Simulation summary

At the rev-vdW-DF2 level, solid Mo(iPr-amd)(C3H7N)Cl3 (C3H7N has SMILES CC(C)[N-2]) (molecular crystal, space group P21/c, 8 formula units per primitive cell, hypothetical packing copied from the W analogue, an ordered model of a disordered crystal) shows a mean Mo-Cl bond length of 2.389 Å, a mean Mo-N bond length of 2.010 Å, a shortest intermolecular Cl···H distance of 2.54 Å, a shortest intermolecular C···H distance of 2.57 Å and a smallest intermolecular H–H separation of 2.17 Å.